Computed values

| Crystal | System | Theory | Remark | Result |
|---|---|---|---|---|
| Si(100)-(2×1):F with one F per dimer atom | etch step (*O)2(*SiF)SiF + F2(g) → (*O)2SiF2 + *SiF2 (F2 breaking the Si-Si dimer bond; O inserted in two of its back bonds), simulation box with 1.18 nm² in-plane area | HSE06-D3(BJ)//r²SCAN+rVV10 | its k-points omit Γ, so the gap may be too wide | computed Eg of the thin slab before reaction, surface states included 2.03 eV; energy of the highest occupied state of the initial slab, referenced to vacuum -7.16 eV; lowest unoccupied level of the slab relative to the vacuum level before reaction -5.14 eV; computed E_LUMO − E_HOMO of the reacted thin slab (surface states counted, any gas product removed) 2.04 eV; highest occupied energy level of the slab relative to vacuum after the reaction step and removal of any gaseous product -7.16 eV; slab LUMO energy vs. vacuum after reaction, with any gas-phase product removed -5.12 eV |
| low-cristobalite SiO2(101) carrying 4.9 single silanol (≡Si–OH) sites per nm² | etch step (*O)3Si(SH) + HF(g) + H2O(g) → (*O)3SiF + H2O(g) + H2S(g) (HF replacing SH, with H2O as the proton's relay), simulation box with 1.63 nm² in-plane area | HSE06-D3(BJ)//r²SCAN+rVV10 | - | computed Eg of the thin slab before reaction, surface states included 6.45 eV; energy of the highest occupied state of the initial slab, referenced to vacuum -7.90 eV; lowest unoccupied level of the slab relative to the vacuum level before reaction -1.45 eV; computed gap between the highest occupied and lowest unoccupied levels of the thin slab at the TS, including surface states 6.66 eV; computed E_LUMO − E_HOMO of the reacted thin slab (surface states counted, any gas product removed) 7.57 eV; highest occupied energy level of the slab relative to vacuum after the reaction step and removal of any gaseous product -8.91 eV |
| amorphous Si3N4 surface with 4.3 F/nm² and 4.3 NH/nm² | etch step (*N)3SiF + HF(g) + NH3(g) → (*N)2SiF2 + *NH + NH3(g) (HF breaking the Si-N back bond, with NH3 as the proton's relay), Si center, neighbors before reaction F (1.58 Å), N (1.73 Å), N (1.77 Å) and N (1.80 Å), scission of the 1.80 Å bond, 1.16 nm² cell | HSE06-D3(BJ)//r²SCAN+rVV10 | one patch of a glass that a learned potential made; one site of one small amorphous model; the surface is metastable, as it has a lower form | computed Eg of the thin slab before reaction, surface states included 4.97 eV; energy of the highest occupied state of the initial slab, referenced to vacuum -6.93 eV; lowest unoccupied level of the slab relative to the vacuum level before reaction -1.96 eV |